The (100) face of strontium copper osmium oxide (Sr2CuOsO6) in I4/m (5.3 Å film) was studied in HISS, where its maximum site-projected spin moment equals 0.483 μ_B.
Within HISS, lanthanum cobalt oxide (La2Co2O5) in C2/c is found to have a maximum site-projected spin moment of 2.637 μ_B.
Within DFT-HSE06, the (110) face of inverse Heusler Fe2CoGe (4.0 Å film) is found to have a maximum site-projected spin moment of 3.257 μ_B.
Within DFT-HSE06, rubidium europium sulfide (RbEuS2) in R-3m is found to have a maximum site-projected spin moment of 6.131 μ_B.
A sheet of manganese disulphide was studied in r2SCAN+rVV10, where its maximum site-projected spin moment equals 3.102 μ_B.
A Br atom occupying an O lattice site (3-fold site) in F1 Lu1 O3 Se1 in P2_1/m (1 in 12) was studied in DFT-r2SCAN (remark: doubtful: differences from other cells or methods may come from unequal k-meshes, smearings or other settings), where its maximum site-projected spin moment equals 0.203 μ_B.
Within DFT-PBEsol, indium manganese zirconium selenide (In2MnZr2Se6) in C2/m is found to have a maximum site-projected spin moment of 4.085 μ_B.
Within optB88-vdW, nickel vanadium oxide (NiVO4) in Imma (remark: doubtful: the moment doesn't fit the electron count, so bands are partly filled on this k-mesh) is found to have a maximum site-projected spin moment of 0.714 μ_B.
Within DFT-r2SCAN, cupric hexafluorosilicate in P-1 is found to have a maximum site-projected spin moment of 0.826 μ_B.
vanadium gallium oxide (VGaO3) in P6_3/mmc was studied in DFT-HSE06, where its maximum site-projected spin moment equals 1.725 μ_B.
Ba2CuGe2O7 in P-421m was studied in DFT-PBEsol, where its maximum site-projected spin moment equals 0.607 μ_B.
barium calcium iridium oxide (Ba3CaIr2O9) in P-3m1 was studied in HISS, where its maximum site-projected spin moment equals 1.054 μ_B.